Computed values

HSE06 (relaxed in HSE06) predicts that an O vacancy holding one H in amorphous In-Si oxide (In:Si = 5:1) (remark: a learned potential made the glass; not checked against measurements) has a site-to-site standard deviation of the H incorporation energy into the vacancy from H2 gas, per H, q = 0 (empty) and q = +1 (filled), EF at the CBM of 0.54 eV and a site-to-site standard deviation of the H incorporation energy into the vacancy from H2 gas, per H, q = +2 (empty) and q = +1 (filled), EF at the CBM of 0.60 eV.
HISS predicts that an O vacancy holding one H in amorphous In-Ti oxide (In:Ti = 5:1) (remark: a learned potential made the glass; not checked against measurements) has a site-to-site standard deviation of the H incorporation energy into the vacancy from H2 gas, per H, q = 0 (empty) and q = +1 (filled), EF at the CBM of 0.44 eV and a site-to-site standard deviation of the H incorporation energy into the vacancy from H2 gas, per H, q = +2 (empty) and q = +1 (filled), EF at the CBM of 0.55 eV.